formula & symmetry & case & method & remark & result & experiment \\
\hline
GeSi$_2$ & P3m1, No. 156 & - & GFN1-xTB (tight binding) & - & lowest optical phonon at the zone centre (negative if imaginary) 62.96 cm⁻¹ & - \\
Mg3ZnS4 & Pm-3m & -2.25% biaxial strain in the (001) plane & GGA-PBE & - & energy relative to the unstrained cell 9.945 meV/atom; mean in-plane stress, positive in tension -4.316 GPa & - \\
Be2C & Fm-3m & +1.6% biaxial strain in the (110) plane & GGA-PBEsol & - & calculated band gap 0.95 eV & - \\
GeSi5N8 & Pm & - & GGA-PBEsol & - & lowest optical phonon at the zone centre (negative if imaginary) 150.6 cm⁻¹; mean electronic relative permittivity 4.442; long-wavelength refractive index (mean over directions) 2.108 & - \\
Ga5AlN4P2 & P3m1 & -4.5% biaxial strain in the (0001) plane & GGA-PBE & - & strain normal to the (0001) plane 2.585 % & - \\
C & Fd-3m & +3% biaxial strain in the (001) plane, other dimensions held & HSE & - & calculated band gap 4.42 eV & unstrained C (diamond, Fd-3m): band gap 5.45 eV (298 K) \\
ordered W$_{0.5}$Mo$_{0.5}$O$_3$ & P2$_1$, No. 4 & - & GGA-PBEsol & doubtful & mean electron mass 0.48 electron masses & - \\
VReSe$_2$S$_2$ & - & atomically thin sheet, +0.5% in-plane uniaxial strain perpendicular to the shortest lattice vector & GGA-PBEsol & doubtful & ionization potential 5.41 eV & - \\
TaW & Cmmm, No. 65 & -4.5% [010] uniaxial strain, lateral dimensions fixed & MACE-MPA-0 (machine-learned potential) & - & energy relative to the unstrained cell 52.20 meV/atom; uniaxial stress, positive in tension -23.48 GPa & - \\
ordered Ti$_{0.75}$Zr$_{0.25}$O$_2$ & P$\bar{4}$m2, No. 115 & - & TPSS & doubtful & hole mass (harmonic mean over directions) 1.187 m_e & - \\
InNbC$_2$ & P6$_3$mc, No. 186 & - & GGA-PBEsol & - & volume 15.4 Å³ per atom & - \\
SrFe$_2$P$_2$ & I4/mmm, No. 139 & - & GGA-PBE & - & volume 16.7 Å³ per atom & - \\